Within LDA, tetragonal NbAu (P4/mmm) is found to have a power reflection coefficient at 589 nm of 60.12 %, an index of refraction at 589 nm of 2.346, a k at 589 nm of 3.512, an index of refraction at 193 nm of 2.028, a k at 193 nm of 2.631 and a lowest optical-branch frequency at the BZ center (negative for an imaginary mode) of 143.7 cm⁻¹.
CsRbCu2SSe (Amm2) was studied in r2SCAN (remark: doubtful), where its harmonic average of the effective mass of holes over crystal directions equals 0.595 m_0.
KBe2F5 (C2) (+1% uniaxial strain along [001]) was studied in r2SCANh, where its calculated energy band gap equals 9.1 eV.
C28H20F4N6 (P21/m) was studied in PET-OMAD-S+D3(BJ) (machine-learned potential), where its lowest optical-branch frequency at the BZ center (negative for an imaginary mode) equals 12.31 cm⁻¹.
Within rev-vdW-DF2, hexagonal Hf3NbSe8 (P-6m2) (on the lattice of Mo3NbSe8) is found to have a density of electronic states g(E) within roughly 0.4 eV on either side of the Fermi level of 0.534 states/eV per atom.
orthorhombic Ga6AlNSb6 (Imm2) was studied in LDA (remark: doubtful: it includes the strain energy of another functional's geometry), where its ΔEf equals -0.1 eV atom⁻¹.
rhombohedral Li2CaPbCl6 (R3) (+3% uniaxial strain along [0001], other dimensions held) was studied in HSE06, where its average electron effective mass equals 1.09 m_0.
Within rVV10, monoclinic C6H6IP (P21/m) is found to have a lowest optical-branch frequency at the BZ center (negative for an imaginary mode) of 10.50 cm⁻¹.
Within PBEsol, rhombohedral Zr4CuZnGa2 (R-3m) is found to have a density of electronic states g(E) within roughly 0.2 eV on either side of the Fermi level of 0.753 states/eV per atom.
orthorhombic LaZr2Al (Cmcm) was studied in r2SCAN+SOC, where its density of electronic states g(E) within roughly 0.2 eV on either side of the Fermi level equals 1.139 states/eV per atom.
Within TASK, monoclinic Cu2Tl2SiGeSe8 (C2) is found to have a calculated energy band gap of 0.8 eV.
Within LDA, orthorhombic CoPt2Cu2Al (Fmm2) (at 3 GPa) is found to have a density of electronic states g(E) within roughly 0.2 eV on either side of the Fermi level of 0.834 states/eV per atom, a spin polarization near the Fermi level of -26.46 % and a largest atomic spin magnetic moment of 0.875 μB.